## RbKNa2Se2 (P4mm)
r2SCAN+rVV10 shifted to the HSE06 gap results
threshold energy for direct absorption of 1 per micrometer: 3.06 eV
calculated E_onset − E_g: 0.07 eV
threshold energy for direct absorption of 10 per micrometer: 3.99 eV
direct-transition absorption coefficient α(589 nm): 0.00 per μm
ideal PCE at 0.5 μm absorber thickness (direct transitions only): 3.8 %

## monoclinic Sr4Ti5Si4O22 (C2/m, No. 12)
r2SCAN shifted to the HSE06 gap results
threshold energy for direct absorption of 1 per micrometer: 4.23 eV
calculated E_onset − E_g: 0.64 eV
threshold energy for direct absorption of 10 per micrometer: 4.64 eV
direct-transition absorption coefficient α(589 nm): 0.00 per μm
ideal PCE at 0.5 μm absorber thickness (direct transitions only): 0.1 %

## K5TaO4Cl2 (Amm2)
r2SCAN shifted to the HSE06 gap results
threshold energy for direct absorption of 1 per micrometer: 5.90 eV
calculated E_onset − E_g: 0.63 eV
threshold energy for direct absorption of 10 per micrometer: 7.16 eV
direct-transition absorption coefficient α(589 nm): 0.00 per μm
ideal PCE at 0.5 μm absorber thickness (direct transitions only): 0.0 %

## tetragonal K3MnBr5 (I4/mcm, No. 140)
r2SCAN+U+rVV10 shifted to the HSE06 gap results
threshold energy for direct absorption of 1 per micrometer: 4.93 eV
calculated E_onset − E_g: 0.20 eV
threshold energy for direct absorption of 10 per micrometer: 5.06 eV
direct-transition absorption coefficient α(589 nm): 0.00 per μm
ideal PCE at 0.5 μm absorber thickness (direct transitions only): 0.0 %

## tetragonal K2GaAlSe4 (I-4, No. 82)
r2SCAN+rVV10 shifted to the HSE06 gap results
threshold energy for direct absorption of 1 per micrometer: 3.37 eV
calculated E_onset − E_g: 0.14 eV
threshold energy for direct absorption of 10 per micrometer: 4.04 eV
direct-transition absorption coefficient α(589 nm): 0.00 per μm
ideal PCE at 0.5 μm absorber thickness (direct transitions only): 1.9 %

## orthorhombic VOBr (vanadium(III) oxybromide) (Pmmn, No. 59)
r2SCAN+U+rVV10 shifted to the HSE06 gap results
threshold energy for direct absorption of 1 per micrometer: 3.15 eV
calculated E_onset − E_g: 0.34 eV
threshold energy for direct absorption of 10 per micrometer: 3.32 eV
direct-transition absorption coefficient α(589 nm): 0.00 per μm
ideal PCE at 0.5 μm absorber thickness (direct transitions only): 2.9 %

## monoclinic La2HgS4 (C2/m, No. 12)
r2SCAN+rVV10 shifted to the HSE06 gap results
threshold energy for direct absorption of 1 per micrometer: 3.30 eV
calculated E_onset − E_g: 0.22 eV
threshold energy for direct absorption of 10 per micrometer: 3.72 eV
direct-transition absorption coefficient α(589 nm): 0.00 per μm
ideal PCE at 0.5 μm absorber thickness (direct transitions only): 2.4 %

## triclinic CoC8O4F4·4H2O (P-1, No. 2)
r2SCAN+U+rVV10 shifted to the HSE06 gap results
threshold energy for direct absorption of 1 per micrometer: 4.05 eV
calculated E_onset − E_g: 0.02 eV
threshold energy for direct absorption of 10 per micrometer: 4.40 eV
direct-transition absorption coefficient α(589 nm): 0.00 per μm
ideal PCE at 0.5 μm absorber thickness (direct transitions only): 0.0 %

## NpPS4 (I41/acd)
r2SCAN shifted to the HSE06 gap results
threshold energy for direct absorption of 1 per micrometer: 2.98 eV
calculated E_onset − E_g: 0.06 eV
threshold energy for direct absorption of 10 per micrometer: 3.17 eV
direct-transition absorption coefficient α(589 nm): 0.00 per μm
ideal PCE at 0.5 μm absorber thickness (direct transitions only): 4.7 %

## rhombohedral K2ZnGeF6 (R-3, No. 148)
r2SCAN shifted to the HSE06 gap results
threshold energy for direct absorption of 1 per micrometer: 5.52 eV
calculated E_onset − E_g: 0.67 eV
threshold energy for direct absorption of 10 per micrometer: 5.53 eV
direct-transition absorption coefficient α(589 nm): 0.00 per μm
ideal PCE at 0.5 μm absorber thickness (direct transitions only): 0.0 %

## trigonal SrAl2Si2O8 (strontium aluminosilicate) (P-3c1, No. 165)
r2SCAN shifted to the HSE06 gap results
threshold energy for direct absorption of 1 per micrometer: 7.31 eV
calculated E_onset − E_g: 0.74 eV
threshold energy for direct absorption of 10 per micrometer: 8.26 eV
direct-transition absorption coefficient α(589 nm): 0.00 per μm
ideal PCE at 0.5 μm absorber thickness (direct transitions only): 0.0 %

## tetragonal Bi2O2BrCl (P4mm, No. 99)
r2SCAN+rVV10 shifted to the HSE06 gap results
threshold energy for direct absorption of 1 per micrometer: 4.07 eV
calculated E_onset − E_g: 0.79 eV
threshold energy for direct absorption of 10 per micrometer: 4.50 eV
direct-transition absorption coefficient α(589 nm): 0.00 per μm
ideal PCE at 0.5 μm absorber thickness (direct transitions only): 0.0 %

## triclinic K2UO2(C2O4)(SO4)·3H2O (P-1, No. 2)
r2SCAN+U shifted to the HSE06 gap results
threshold energy for direct absorption of 1 per micrometer: 4.10 eV
calculated E_onset − E_g: 0.35 eV
threshold energy for direct absorption of 10 per micrometer: 4.17 eV
direct-transition absorption coefficient α(589 nm): 0.00 per μm
ideal PCE at 0.5 μm absorber thickness (direct transitions only): 0.1 %

## tetragonal Fr2GaCl5 (I4mm, No. 107)
r2SCAN+rVV10 shifted to the HSE06 gap results
threshold energy for direct absorption of 1 per micrometer: 5.28 eV
calculated E_onset − E_g: 0.38 eV
threshold energy for direct absorption of 10 per micrometer: 5.94 eV
direct-transition absorption coefficient α(589 nm): 0.00 per μm
ideal PCE at 0.5 μm absorber thickness (direct transitions only): 0.0 %

## monoclinic FrFeI3 (C2/c, No. 15)
r2SCAN+U+rVV10 shifted to the HSE06 gap results
threshold energy for direct absorption of 1 per micrometer: 3.51 eV
calculated E_onset − E_g: 0.17 eV
threshold energy for direct absorption of 10 per micrometer: 3.82 eV
direct-transition absorption coefficient α(589 nm): 0.00 per μm
ideal PCE at 0.5 μm absorber thickness (direct transitions only): 1.1 %

## rhombohedral Ca2SeCl2 (R-3m, No. 166)
r2SCAN+rVV10 shifted to the HSE06 gap results
threshold energy for direct absorption of 1 per micrometer: 4.99 eV
calculated E_onset − E_g: 0.65 eV
threshold energy for direct absorption of 10 per micrometer: 5.03 eV
direct-transition absorption coefficient α(589 nm): 0.00 per μm
ideal PCE at 0.5 μm absorber thickness (direct transitions only): 0.0 %